formula & space group & case & theory & result \\
\hline
cubic Fe₁₅Si & Pm3̄m & neutral antisite silicon on the iron sublattice (site 1 of 4), 32-atom simulation cell & DFT-LDA & density of states N(E) averaged over approximately EF ± 0.4 eV 1.075 states/eV per atom; DOS spin polarization near EF 9.44 %; net spin magnetic moment per cell 58.66 μB; largest on-site spin moment 2.294 μB \\
monoclinic RbTlS & C2/m & (110) face, 8.4 Å thick film & HISS & calculated Eg (direct) 1.928 eV \\